formula & method & result \\
\hline
MgSiAs₂(001) on top of BaSnO₃(100) & r2SCAN+rVV10 with HSE06 band edges & VBO (MgSiAs₂ − BaSnO₃) 2.38 eV; CBO (MgSiAs₂ − BaSnO₃) 1.55 eV \\
YPt₂(100) on BaO(100) & r2SCAN+rVV10 & shortest distance across the interface 2.19 Å; interface dipole potential 2.88 eV \\